crystal, space group, case, method, remark, result
PdNiGeSi, Pmm2, "(110) surface, 9.4 Å film", GGA-PBE, -, N(E) within ~0.2 eV of E_F 0.286 states/eV per atom
MgZn2Te3, "Imm2, no. 44", "Va(Te)^{×} defect (next to 2 Mg and 2 Zn), 30-atom cell", r²SCAN, -, calculated max. energy gap near E_F 2.047 eV; calculated E_LUMO − E_HOMO 2.047 eV
MnFe2Ni3, P2/m, -, GGA-PBEsol, -, formation energy -0.01 eV/atom
InGa3B2P6, C2, -, r²SCAN, doubtful, one-third of the trace of the high-frequency dielectric tensor 10.17; long-wavelength index of refraction (isotropic average) 3.188